At the r2SCAN meta-GGA level, a silver atom occupying a palladium lattice site in rhombohedral palladium gold tin antimonide (Pd3AuSn2Sb6) [R-3] (1 in 6) shows a DOS near E_F (about ±0.4 eV) of 0.425 states/eV per atom.
According to DFT (PBEsol), tetragonal intermetallic V3Al [P4/mmm] has a DOS near E_F (about ±0.4 eV) of 0.867 states/eV per atom.
According to r2SCAN meta-GGA, C substituting for B in PdNi2B [Cmcm] (1 in 6) has a DOS near E_F (about ±0.4 eV) of 0.644 states/eV per atom.
According to r²SCAN+rVV10, a vanadium atom occupying a niobium lattice site in tetragonal intermetallic NbFeNi2 [I4/mmm] (1 in 9) (remark: doubtful) has a DOS near E_F (about ±0.4 eV) of 0.647 states/eV per atom, a spin polarization around the Fermi energy of -42.63 %, a net spin magnetisation per cell of 19.58 μB and a largest atomic spin magnetic moment of 2.634 μB.
According to rev-vdW-DF2, the neutral bismuth self-interstitial in tetragonal intermetallic Pd6AgBi [P4/mmm] (32-atom cell) has a DOS near E_F (about ±0.4 eV) of 0.589 states/eV per atom.
At the r2SCAN meta-GGA level, hexagonal calcium platinum germanide (Ca2PtGe3) [P6/mmm] shows a DOS near E_F (about ±0.4 eV) of 0.246 states/eV per atom.
At the DFT (PBEsol) level, tetragonal intermetallic Ca3PdAg2 [P4/mmm] shows a DOS near E_F (about ±0.4 eV) of 0.551 states/eV per atom.
According to BLYP, neutral vanadium on the magnesium site (site 3 of 3) in tetragonal magnesium vanadium iron oxide (Mg6VFeO8) [P4/mmm] (32-atom cell) has a DOS near E_F (about ±0.4 eV) of 0.308 states/eV per atom, a spin polarization around the Fermi energy of -3.99 %, a net spin magnetisation per cell of 15.35 μB and a largest atomic spin magnetic moment of 3.296 μB.
According to HSE06 hybrid DFT, orthorhombic titanium molybdenum germanide (TiMo2Ge6) [C222] has a DOS near E_F (about ±0.4 eV) of 0.246 states/eV per atom.
According to r2SCAN meta-GGA, an oxygen atom occupying a nitrogen lattice site in cubic cobalt cadmium nitride (Co3CdN) [Pm-3m] (25% O) has a DOS near E_F (about ±0.4 eV) of 0.637 states/eV per atom, a spin polarization around the Fermi energy of -73.45 %, a net spin magnetisation per cell of 15.11 μB and a largest atomic spin magnetic moment of 1.299 μB.
At the vdW-DF-cx level, Zn substituting for Ga (4-fold site) in Y2PdGa2 [C2/m] (25% Zn) shows a DOS near E_F (about ±0.4 eV) of 0.767 states/eV per atom.
According to optB88-vdW, A15 V3Co has a DOS near E_F (about ±0.4 eV) of 1.093 states/eV per atom.
At the HISS level, an arsenic atom occupying a germanium lattice site (site 2 of 7) in rhombohedral tin germanide (SnGe11) [R3] (1 in 44) shows a DOS near E_F (about ±0.4 eV) of 0.132 states/eV per atom.
At the SG4 level, the neutral palladium self-interstitial in tetragonal intermetallic La2ZrPd9 [P4/mmm] (24-atom cell) shows a DOS near E_F (about ±0.4 eV) of 0.241 states/eV per atom.
According to HSE06 hybrid DFT, a nickel atom occupying an aluminum lattice site (14-fold site) in orthorhombic intermetallic Ru2PtAl3 [Cmmm] (1 in 12) has a DOS near E_F (about ±0.4 eV) of 0.248 states/eV per atom.
At the WC level, Hf substituting for Zr in Zr3FeAl3Si2 [P-62m] (16.7% Hf) shows a DOS near E_F (about ±0.4 eV) of 0.627 states/eV per atom.
At the HSE06 hybrid DFT level, orthorhombic hafnium molybdenum germanide (Hf20MoGe11) [Amm2] shows a DOS near E_F (about ±0.4 eV) of 0.423 states/eV per atom.
According to DFT (PBEsol), orthorhombic intermetallic LaCoIr [Imma] has a DOS near E_F (about ±0.4 eV) of 1.206 states/eV per atom.
According to r²SCAN+SOC, a neutral C interstitial in Sc2CoNiGa10 [P4/mmm] (28-atom cell) has a DOS near E_F (about ±0.4 eV) of 0.312 states/eV per atom.
At the r2SCAN meta-GGA level, the neutral strontium vacancy (4-fold site) in trigonal intermetallic Sr6ZnBi2 [P31m] (27-atom cell) (remark: doubtful: the average over energy may be far from the value at the Fermi level itself, and can even change the other way) shows a DOS near E_F (about ±0.4 eV) of 0.390 states/eV per atom.
According to r2SCAN meta-GGA, monoclinic lanthanum silver oxide (LaAg2O4) [C2/c] has a DOS near E_F (about ±0.4 eV) of 0.460 states/eV per atom.
According to HSE06 hybrid DFT, In3Bi3Se3S5 [P1] has a DOS near E_F (about ±0.4 eV) of 0.205 states/eV per atom.
At the HSE06 hybrid DFT level, the neutral silicon vacancy (next to 2 Ge, 4 Mo, 4 Ru and 4 Si) in monoclinic Mo2Ru3Si3Ge2 [P2/m] (30-atom cell) shows a DOS near E_F (about ±0.4 eV) of 0.443 states/eV per atom.
According to optPBE-vdW, LaY5Sb6 [C2/m] has a DOS near E_F (about ±0.4 eV) of 0.160 states/eV per atom.